First-principles data

Formula; Space group; Theory; Remark; Bulk modulus [GPa]; measured
MgCu2Ga; Fm-3m, cubic; DFT (r2SCAN); -; 104; -
SrPt3Ga2; P6/mmm; PET-MAD-S 1.6 (machine-learned potential); -; 129; -
ScAlO3; R3c, rhombohedral; DFT-PBEsol; -; 190; ScAlO3 (orthorhombic perovskite, Pnma): bulk modulus = 218 GPa (298 K)
VCr; Pm-3m, cubic; PET-OMAD-S (machine-learned potential); -; 210; -
Al6C3TeS2; C2, monoclinic; PET-OMat-S (machine-learned potential); -; 99; -
YCuIn5; P4/mmm; HSEsol; -; 68; -
Yb6NbO12; R-3, rhombohedral; MACE-MPA-0 (machine-learned potential); -; 78; -
SrCu3Zn2; P6/mmm; DFT-PBEsol; -; 85; -
Ni2PdIn; P4/mmm; hybrid DFT (HSE06); doubtful: it relaxed to a cell whose proportions differ from the given one's by over 8%; 162; -
Cs2POF5; I4mm, tetragonal; DFT-PBEsol; -; 19; -
LaRh2B2N; I4/mmm, tetragonal; hybrid DFT (HSE06); -; 215; -
YTi2AlC; P4/mmm, tetragonal; DFT (LDA); -; 132; -
As2OS2; P1, triclinic; rVV10; -; 20; -
La3FeNiAu2; Cm, monoclinic; PET-OMat-S (machine-learned potential); not the ground state; 63; -
CsYIn2Br6; R3; WC; -; 13; -
Y4ScAlN6; C2/m; PET-OMat-S+D3(BJ) (machine-learned potential); -; 171; -